DFT results

Task: estimate the vdW-DF result for NbWTe4 (niobium tungsten telluride) [P-6m2, hexagonal].
Answer: ΔHf -0.19 eV/atom

Q: What does DFT-LDA give for ScCu2InO4 (scandium copper indium oxide) [C2/m, monoclinic] (remark: doubtful: it includes the strain energy of another functional's geometry)?
A: The ΔHf is -1.96 eV/atom.

Q: What does PET-MAD-S 1.6 (machine-learned potential) give for SnAs2S4 [Pnma, orthorhombic]?
A: The ΔHf is -0.23 eV/atom.

Task: estimate the DFT (PBE) result for Be8FeSi4 [C2/m].
Answer: ΔHf 0.26 eV/atom

Task: estimate the PET-OMAD-S (machine-learned potential) result for Ta3Nb4N7 (tantalum niobium nitride) [C2/m, monoclinic].
Answer: ΔHf -1.16 eV/atom

Q: What does DFT (PBE) give for intermetallic Nb2Mo3Co3 [Amm2, orthorhombic]?
A: The ΔHf is 0.19 eV/atom.

Task: estimate the MS2 result for Ge4S2SeTe [Pm, monoclinic] (remark: doubtful: it includes the strain energy of another functional's geometry).
Answer: ΔHf -0.16 eV/atom

Task: estimate the r²SCAN+rVV10 result for an isolated sheet of Zn2SeTe (remark: doubtful: it includes the strain energy of another functional's geometry).
Answer: ΔHf -0.26 eV/atom

Task: estimate the r2SCAN meta-GGA result for beta-Ge3N4 [P6_3/m, hexagonal] (remark: doubtful: it includes the strain energy of another functional's geometry).
Answer: ΔHf -0.17 eV/atom
In the lab, Ge3N4 (phase not stated) shows a formation enthalpy of -63 kJ/mol.

Q: What does DFT (PBEsol) give for MnCoAgGe (manganese cobalt silver germanide) [F-43m, cubic]?
A: The ΔHf is 0.22 eV/atom.

Task: estimate the DFT (PBE) result for Ga3ScO6 (gallium scandium oxide) [R3, rhombohedral].
Answer: ΔHf -2.22 eV/atom

Q: What does LAK give for HfZr2TiSi8 (hafnium zirconium titanium silicide) [Amm2, orthorhombic] (remark: doubtful: it includes the strain energy of another functional's geometry)?
A: The ΔHf is -0.47 eV/atom.

Task: estimate the DFT (PBEsol) result for intermetallic AuAgSn2 [Pmma, orthorhombic].
Answer: ΔHf -0.12 eV/atom

Q: What does DFT (PBE) give for InGaAl2Sb4 (indium gallium aluminum antimonide) [P1, triclinic] (P1 order with 50% unlike pairs)?
A: The ΔHf is -0.14 eV/atom.

Q: What does DFT-LDA give for RuIrBr6 [P-31m] (remark: doubtful: it includes the strain energy of another functional's geometry)?
A: The ΔHf is -0.56 eV/atom.

Q: What does DFT (PBE) give for WReTe4 [P-6m2] (remark: doubtful: it includes the strain energy of another functional's geometry)?
A: The ΔHf is 0.06 eV/atom.

Q: What does PET-OMAD-S (machine-learned potential) give for Ru2Sc2GeSi [Pmn2_1, orthorhombic]?
A: The ΔHf is -0.85 eV/atom.

Q: What does DFT (PBE) give for intermetallic TaNbFe4Al2 [R-3m, rhombohedral]?
A: The ΔHf is -0.44 eV/atom.

Q: What does r2SCAN meta-GGA give for Ga2Tl2SeTe3 [Fmm2, orthorhombic] (remark: doubtful: it includes the strain energy of another functional's geometry)?
A: The ΔHf is -0.49 eV/atom.

Q: What does r2SCAN meta-GGA give for TaNbP2 (tantalum niobium phosphide) [P-6m2, hexagonal]?
A: The ΔHf is -1.05 eV/atom.

Q: What does DFT (PBE) give for LaLuO3 [I4/mcm]?
A: The ΔHf is -3.33 eV/atom.

Q: What does vdW-DF-cx give for Hg2PbP2 (mercury lead phosphide) [P-4m2, tetragonal]?
A: The ΔHf is 0.29 eV/atom.

Q: What does DFT (PBEsol) give for Cs2AgSbBr6 double perovskite [Fm-3m]?
A: The ΔHf is -1.23 eV/atom.

Task: estimate the DFT (PBE) result for TaSi3C4 [P3m1, trigonal].
Answer: ΔHf -0.05 eV/atom